Within r²SCAN+rVV10, orthorhombic Gd2WO6 in P2_12_12_1, #19 (remark: the magnetic order is undecided) is found to have a net spin moment of 0.00 μB/atom.
Within G₀W₀@r²SCAN (with r²SCAN's spin-orbit coupling added), monoclinic dilead trioxide (Pb2O3) in P2_1/c, #14 is found to have a smallest direct bandgap in single-shot GW (G₀W₀) with spin–orbit effects of 2.29 eV and a calculated Eg,dir − Eg (G0W0+SOC) of 0.10 eV.
Within DFT (PBEsol), orthorhombic ScZr2N3 in Immm, #71 is found to have a net spin moment of 0.00 μB/atom.
BaZn2O3 in Cmc21 was studied in r2SCAN meta-GGA, where its ε∞ (r2SCAN) equals 3.98.
trigonal Ag18NiN6Se5O18 in P3, #143 was studied in HSE06 hybrid DFT, where its calculated E_gap equals 1.01 eV.
Within r2SCAN meta-GGA, tetragonal Sr24CrHf3O32 in P4/mmm, #123 is found to have a volume per atom of 17.2 Å^3/atom.
Sc3Al5O12 in Ia-3d was studied in DFT-LDA, where its theoretical density equals 3.99 g/cm3 and its formation energy with respect to competing phases equals 45 meV atom⁻¹.
Within r²SCAN+rVV10, monoclinic Mg3TeSe2 in Cc, #9 is found to have a rigidity modulus of 16 GPa and a Young modulus of 42 GPa.